HSE06 + one-dimensional multiphonon theory predicts that the O vacancy in InGaZnO4 (IGZO) in P2/m (with its cations ordered, on the O site with 1 Ga + 3 In neighbours at a mean 2.15 Å, net spin 0 μB at charge +2 and 1 μB at charge +1, in a metastable form at charge +1) (remark: one charge is never the lowest (negative U); from an extrapolated curve; near or past the s-wave limit, so it only shows fast capture; such values missed their lab check badly, and real capture can be far faster) has an electron capture cross section by direct multiphonon emission at room temperature for the defect in charge state +2 of 1.8e-13 cm², an electron capture cross section by direct multiphonon emission at 150 K for the defect in charge state +2 of 5.1e-14 cm², an electron capture cross section by direct multiphonon emission at 450 K for the defect in charge state +2 of 2.9e-13 cm², a Cn (300 K, direct multiphonon capture, defect charge q = +2 before capture) of 4.2e-06 cm³/s and a thermal activation energy of σn near 300 K, electron capture at q = +2 of 0.04 eV. DD-r2SCAN + one-dimensional multiphonon theory with HSE06 coupling predicts that Se on O's site in α-quartz SiO2 in P3221 (net spin 2 μB at charge +2 and 1 μB at charge +1, in a metastable form at charge +2) (remark: the carrier changes its orbital on the way; one vibration describes it poorly; the repulsion is overstated; such values missed their lab check badly, and real capture can be far faster) has a hole capture cross section by direct multiphonon emission at room temperature for the defect in charge state +1 of 2.9e-24 cm². HSE06 + one-dimensional multiphonon theory predicts that Bi on Hf's site in monoclinic HfO2 in P21/c (net spin 0 μB at charge +1 and 1 μB at charge 0) (remark: one charge is never the lowest (negative U); other routes probably dominate; such values missed their lab check badly, and real capture can be far faster) has an electron capture cross section by direct multiphonon emission at room temperature for the defect in charge state +1 of 8.7e-24 cm², an electron capture cross section by direct multiphonon emission at 150 K for the defect in charge state +1 of 2.2e-24 cm², an electron capture cross section by direct multiphonon emission at 450 K for the defect in charge state +1 of 9e-23 cm², a Cn (300 K, direct multiphonon capture, defect charge q = +1 before capture) of 8.2e-17 cm³/s and a thermal activation energy of σn near 300 K, electron capture at q = +1 of 0.11 eV. HSE06 + one-dimensional multiphonon theory predicts that a complex of a substitutional C impurity and a substitutional As impurity in c-silicon (net spin 0 μB at charge +1 and 1 μB at charge 0) (remark: the pair isn't bound at some charges; from an extrapolated curve; near or past the s-wave limit, so it only shows fast capture; such values missed their lab check badly, and real capture can be far faster) has an electron capture cross section by direct multiphonon emission at room temperature for the defect in charge state +1 of 3e-13 cm², an electron capture cross section by direct multiphonon emission at 150 K for the defect in charge state +1 of 7e-13 cm², an electron capture cross section by direct multiphonon emission at 450 K for the defect in charge state +1 of 1.7e-13 cm², a Cn (300 K, direct multiphonon capture, defect charge q = +1 before capture) of 6.2e-06 cm³/s and a thermal activation energy of σn near 300 K, electron capture at q = +1 of -0.03 eV.